Simulation summary

Within HSE06 on r2SCAN geometries, an O atom (of a hydroxyl; neighbours Ga at 1.85 Å (which has 4 O), In at 2.22 Å (5 O); H at 0.983 Å; 0.98 Å from the defect) at interstitial H (charge -1; as a hydroxyl; nearest metals Ga at 2.3 Å, In at 2.6 Å, Zn at 3.0 Å, Ga at 3.1 Å and In at 3.1 Å) in low-density amorphous InGaZnO₄ (4.75 g/cm³) (remark: such values missed their lab check; a learned potential made the glass; metals trap two of the electrons, and in HSE06 such forms are almost never as stable as charge +1; the sign means little, as η is near 1) is found to have an electric quadrupole coupling constant C_Q of the O-17 nucleus of 6.49 MHz and an EFG tensor asymmetry of 0.77. Within LAK on r2SCAN geometries, an O atom (neighbours Zn at 1.87 Å (which has 4 O), Ga at 1.95 Å (5 O), Zn at 2.07 Å (4 O), In at 2.28 Å (5 O); 2.17 Å from the defect) at an O vacancy (charge +2; the missing O was bonded to 1 In, 1 Ga and 2 Zn; nearest metals Zn at 1.9 Å, Ga at 2.0 Å, In at 2.0 Å, Zn at 2.7 Å and Zn at 3.7 Å) in amorphous mixed oxide of indium, gallium and zinc in the atomic proportions 2:1:1 (remark: such values missed their lab check; a learned potential made the glass; includes a lasting rearrangement of the glass) is found to have an electric quadrupole coupling constant C_Q of the O-17 nucleus of -2.35 MHz and an EFG tensor asymmetry of 0.34.